rhombohedral Sb (0001)/SiO₂ (101) (I-42d) / r2SCAN+rVV10 / shortest film–substrate distance: 3.10 Å / interface dipole Δ: 0.11 eV
rhombohedral As (0001)/SiO₂ (101) (I-42d) / r2SCAN+rVV10 / shortest film–substrate distance: 3.03 Å / interface dipole Δ: 0.10 eV
tetragonal NbAs (001)/monoclinic HfZrO₄ (001) [ferroelectric hafnia (100)] / r2SCAN+rVV10 / shortest film–substrate distance: 2.20 Å / interface dipole Δ: -0.01 eV
P-6m2 MoC(11-20) on P3221 SiO2(10-10) / r2SCAN+rVV10 / shortest film–substrate distance: 1.84 Å